DFT results

## NbSi$_2$C$_3$ (Imm2, orthorhombic), (0 1 0) facet, 9.7-Å-thick slab
r2SCAN+SOC results
specific surface energy: 1.9 J/m2

## UAg$_2$Tl$_2$Se$_4$ (C2/m, monoclinic), (0 1 0) facet, 4.2-Å-thick slab
PET-OMat-S (machine-learned potential) results
specific surface energy: 0.3 J/m2

## CdSn$_3$Te$_4$ (P4/mmm, tetragonal), (1 1 0) facet, 15.5-Å-thick slab
HISS results
remark: doubtful: it includes the strain energy of another functional's geometry
specific surface energy: 0.2 J/m2

## NbPtGe (Pnma, orthorhombic), (0 0 1) facet, 3.7-Å-thick slab
TM results
remark: doubtful: it includes the strain energy of another functional's geometry
specific surface energy: 2.1 J/m2

## MnNiCu2 (I4/mmm), (100) surface, 3.5 Å film
HSE12s results
remark: doubtful: it includes the strain energy of another functional's geometry
specific surface energy: 1.3 J/m2

## ScCoFeGe$_2$ (I$\bar{4}$m2, tetragonal), (1 0 0) facet, 3.9-Å-thick slab
GGA-PBEsol results
specific surface energy: 1.7 J/m2

## BaPdAg$_2$In$_4$ (R$\bar{3}$m, rhombohedral), (10$\bar{1}$0) facet, 5.4-Å-thick slab
optPBE-vdW results
remark: doubtful: it includes the strain energy of another functional's geometry
specific surface energy: 0.6 J/m2

## BeZnS2 (Pmn21), (010) surface, 14.5 Å film
GGA-PBEsol results
specific surface energy: 0.6 J/m2